Calculations on P on N's site next to interstitial Li in wurtzite GaN (space group P63mc) with r2SCAN yield an E_bind (positive = bound) for P_N[0] + Li_i[+] → (P_N–Li_i)[+] of 0.24 eV.
Calculations on a defect pair of In incorporated on the Sn sublattice and Sb incorporated on the Sn sublattice in tetragonal rutile O2Sn with HSE06 yield an E_bind (positive = bound) for Fermi energy at the valence band edge of -0.01 eV, an E_bind (positive = bound) for Fermi energy at mid-gap of 0.53 eV, an E_bind (positive = bound) for Fermi energy at the conduction band edge of 0.53 eV and an E_bind (positive = bound) for neutral defects of 2.84 eV.
Calculations on interstitial H next to interstitial H in Cu2O (space group Pn-3m) with r2SCAN yield an E_bind (positive = bound) for H_i[0] + H_i[+] → (H_i–H_i)[+] of 0.56 eV and an E_bind (positive = bound) for H_i[0] + H_i[0] → (H_i–H_i)[0] of 0.72 eV.
With HSE06, we obtain for a vacancy of Al next to a vacancy of As in zinc-blende AlAs (space group F-43m) (remark: v_Al can rearrange into a lower defect) an E_bind (positive = bound) for Fermi energy at mid-gap of 2.42 eV, an E_bind (positive = bound) for Fermi energy at the conduction band edge of 0.85 eV and an E_bind (positive = bound) for neutral defects of 3.05 eV.